Simulation summary

Compound, Symmetry, Case, Method, Remark, Result
4H-silicon carbide, P6_3mc, "scandium-on-silicon substitution (ScSi), 4H polytype, quasicubic silicon site, -1 charge state, defect density 1 × 10²⁰ cm⁻³, without phonon-electron scattering, orientational average", r2SCAN + T-matrix and Boltzmann transport, this method missed its lab check on dopants that give free carriers; the defect's scattering is probably a little low, lattice thermal conductivity at 300 K with defect scattering from force-constant changes only 242 W/m-K
ZnInGaO4 (indium gallium zinc oxide), R3m, "magnesium-on-indium substitution (MgIn), ordered cell, q = +1, no phonon-electron scattering, isotropic average", PBEsol (partly with r2SCAN force constants) + T-matrix and Boltzmann transport, "the same calculation in r2SCAN missed its lab check on dopants that give free carriers; the defect's scattering is probably a little low; the real, disordered material conducts heat much less well", "lattice thermal conductivity at 300 K for a defect concentration of 1 × 10¹⁷ cm⁻³ 23.2 W/m-K; lattice thermal conductivity κL (300 K, 1e18 defects/cm³) 23.1 W/m-K; lattice heat conductivity for 1 × 10¹⁹ defects per cubic centimeter at 300 K 22.2 W/m-K; κ_latt(300 K) at a defect concentration of 1×10²⁰ cm⁻³ 17.2 W/m-K; κph (T = 300 K, n_def = 1 × 10²¹ cm⁻³) 8.63 W/m-K"
cubic diamond (carbon), -, "selenium on a lattice site (SeC), uncharged defects, concentration 1×10^20 cm^-3", r2SCAN + T-matrix and Boltzmann transport, this method missed its lab check, phonon thermal conductivity at 300 K with the defect's mass mismatch but unchanged force constants 587 W/m-K; lattice thermal conductivity at 300 K with defect scattering from force-constant changes only 451 W/m-K
beta-gallium oxide, -, "iron-on-gallium substitution (FeGa), neutral defect with 5 unpaired electrons on the octahedrally coordinated Ga site, at 1×10²⁰ cm⁻³, orientation-averaged", HSE06 (partly with r2SCAN force constants) + T-matrix and Boltzmann transport, the same calculation in r2SCAN missed its lab check; leaves out scattering by the defect's spin or reorientation; the change in the bonds probably reaches beyond the atoms calculated, "kL (T = 300 K, boundary scattering length 20 nm) 5.61 W/m-K; kL (T = 300 K, boundary scattering length 100 nm) 9.02 W/m-K; kL (T = 300 K, boundary scattering length 1000 nm) 13.5 W/m-K"